Task: estimate the hybrid DFT (HSE06) result for the S vacancy in AGGS (AgGaGeS<sub>4</sub>) (I-4, no. 82).
Answer: trap level E<sub>t</sub> − E<sub>v</sub> (2+/0) 0.81 eV, trap depth E<sub>c</sub> − E<sub>t</sub> (2+/0) 2.26 eV, trap level E<sub>t</sub> − E<sub>v</sub> (0/1−) 2.06 eV, trap depth E<sub>c</sub> − E<sub>t</sub> (0/1−) 1.01 eV, trap level E<sub>t</sub> − E<sub>v</sub> (1−/2−) 2.54 eV and trap depth E<sub>c</sub> − E<sub>t</sub> (1−/2−) 0.53 eV

Q: What does r²SCAN+rVV10 give for the (001) surface of Rb2S5 (P212121) (ending in Rb over S)?
A: The mean in-plane tensile surface stress is 0.2 N/m.

Task: estimate the r²SCAN with HSE06 band edges result for F on O's site in Rb2TbYO4 (P-3m1) (site 2d at 1/3 2/3 0.91, in the growth that favours it most) (remark: further charges may be stable).
Answer: formation energy at the VBM for charge state +1 -2.58 eV

Q: What does r²SCAN+rVV10 with HSE06 band edges give for Al on As's site in As2Se3 (C2/m) (site 4i at 0.3 0 0.86, in the growth that favours it most) (remark: further charges may be stable)?
A: The ΔH<sub>f</sub> (E<sub>F</sub> = E<sub>VBM</sub> + E<sub>g</sub>/2) is -0.03 eV.

Task: estimate the DFT (r2SCAN) result for NiAs-type PtSn(0001) surface (top layer Pt, then Sn and, on the other side, top layer Sn, then Pt).
Answer: average surface energy of the two slab faces 1.74 J m⁻² and mean direction-averaged surface stress (tensile positive) 0.3 N/m

Q: What does r²SCAN+rVV10 give for Sn<sub>2</sub>SiS<sub>4</sub>(100) surface (P2<sub>1</sub>/c, no. 14) (top layer Sn, then S)?
A: The outward relaxation of surface Sn atoms relative to the slab center is -0.15 Å.

Task: estimate the r²SCAN+rVV10 with HSE06 band edges result for a substitutional Ga impurity at the Ge site in alpha-germanium selenide.
Answer: ZPL position for electron capture by a center of charge 0 0.94 eV, Franck–Condon shift for electron capture at charge 0 0.32 eV, average phonon energy for electron capture in charge state 0 21 meV, lower bound on the Huang–Rhys factor S for electron capture in charge state 0 15.3, classical barrier for nonradiative electron capture in the 0 charge state 0.29 eV and peak emission energy E<sub>em</sub> for electron capture at charge 0 (if radiative) 0.61 eV

Q: What does r²SCAN with HSE06 band edges give for Se vacancy in chalcopyrite CuAlSe2 (I-42d)?
A: The zero-phonon line (ZPL) for hole capture at q = -1 is 1.59 eV, the E<sub>rel</sub> (h⁺ capture at q = -1) is 0.22 eV, the average phonon energy ⟨ħω⟩ for hole trapping at a defect of charge -1 is 25 meV, the lower bound on the HR factor for hole capture at charge -1 is 8.7, the classical nonradiative hole-trapping barrier (defect charge -1 before capture) is 2.11 eV and the peak emission energy E<sub>em</sub> for hole capture at charge -1 (if radiative) is 1.37 eV.

Q: What does DFT (r2SCAN) give for chalcopyrite BeSnAs<sub>2</sub>(001) surface (I-42d, no. 122) (top layer a half-occupied layer of As, then BeSn)?
A: The outward relaxation of surface As atoms relative to the slab center is 0.02 Å.

Task: estimate the DFT (r2SCAN) result for a random alloy of IrAl0.5Y0.5 (Pm-3m).
Answer: ΔH<sub>mix</sub> 165.9 meV atom⁻¹, symmetric Margules parameter W 1.327 eV per shared site, net magnetic spin moment μ<sub>spin</sub> 0.00 μ_B/atom, ρ 12.41 g/cm^3 and volume in excess of the Vegard's law prediction 1.9 %

Task: estimate the r²SCAN with HSE06 band edges result for RbLuO<sub>2</sub> (R-3m, no. 166).
Answer: p-type pinning energy E<sub>pin</sub>(p) − E<sub>VBM</sub> 0.23 eV and depth of the n-type pinning level below E<sub>C</sub> 1.47 eV

Task: estimate the DFT (r2SCAN) result for α-magnesium pyrophosphate(110) surface (P2<sub>1</sub>/c, no. 14) (top layer O, then 3 O, from the bulk band edges).
Answer: ionization potential 7.48 eV

Q: What does DFT (r2SCAN) give for the (100) surface of FeCo2B (Pnma) (ending in Fe over B)?
A: The work function Φ is 4.22 eV.

Task: estimate the r²SCAN with HSE06 band edges result for a substitutional Si impurity at the N site in Sr<sub>3</sub>P<sub>6</sub>O<sub>6</sub>N<sub>8</sub> (P-3, no. 147) (on the 6g position, fractional coordinates 0.03, 0.33, 0.39).
Answer: no. of unpaired e⁻ (charge +3) 0.00, no. of unpaired e⁻ (charge +2) 1, no. of unpaired e⁻ (charge +1) 0.00, no. of unpaired e⁻ (charge 0) 1 and no. of unpaired e⁻ (charge -1) 0.00

Task: estimate the DFT (r2SCAN) result for the (100) surface plane of paolovite (Pd<sub>2</sub>Sn) (top layer Pd, then Pd and Sn).
Answer: mean in-plane tensile surface stress 1.2 N/m

Q: What does DFT (r2SCAN) give for BeGeN<sub>2</sub>(110) surface (Pna2<sub>1</sub>, no. 33) (top layer GeN, then GeN and BeN)?
A: The surface energy is 3.01 J m⁻².

Task: estimate the r²SCAN with HSE06 band edges result for a substitutional O impurity at the As site in monoclinic zinc diarsenide (4e site at (0.07, 0.74, 0.89), most favorable growth conditions for the defect).
Answer: formation energy at the VBM for charge state +1 2.09 eV, formation energy at the VBM for charge state 0 2.13 eV and formation energy at the VBM for charge state -1 2.48 eV

Q: What does r²SCAN+rVV10 give for a dilute As impurity in Eu<sub>3</sub>InO (Pm-3m, no. 221) (remark: it replaces In; with a chemical potential of -1.59 eV for the replaced atom)?
A: The solution energy E<sub>sol</sub> (elemental solute reference) is -3.36 eV.

Task: estimate the r²SCAN+rVV10 result for Sn<sub>5</sub>TeSe<sub>4</sub>(130) surface (I4, no. 79) (top layer Sn<sub>5</sub>TeSe<sub>4</sub>, then Sn<sub>5</sub>TeSe<sub>4</sub>).
Answer: mean in-plane tensile surface stress -0.1 N/m

Task: estimate the hybrid DFT (HSE06) result for the (100) surface plane of cobalt diarsenide (CoAs<sub>2</sub>) (P2<sub>1</sub>/c, no. 14) (top layer As, then Co, from the bulk band edges).
Answer: ionization potential 5.02 eV

Q: What does r²SCAN with HSE06 band edges give for Si on N's site in Sr3Co(CN)3 (P63/m) (remark: further charges may be stable)?
A: The no. of unpaired e⁻ (charge 0) is 1 and the no. of unpaired e⁻ (charge -1) is 0.00.

Task: estimate the hybrid DFT (HSE06) result for the random-alloy phase of (Lu<sub>x</sub>Sc<sub>1−x</sub>)<sub>2</sub>Si<sub>2</sub>O<sub>7</sub> (x = 0.9) (C2/m, no. 12).
Answer: theoretical VBM–CBM gap 6.57 eV

Q: What does DFT (r2SCAN) give for the (010) surface plane of silver(II,III) oxide (Ag<sub>3</sub>O<sub>4</sub>) (P2<sub>1</sub>/c, no. 14) (top layer Ag, then O and O)?
A: The work function Φ is 5.98 eV.

Task: estimate the DFT (r2SCAN) result for Y<sub>2</sub>CuGa<sub>2</sub>(100) surface (C2/m, no. 12) (top layer Ga (out of YGa), then Y (out of YGa) and Ga).
Answer: outward relaxation of surface Ga atoms relative to the slab center -0.25 Å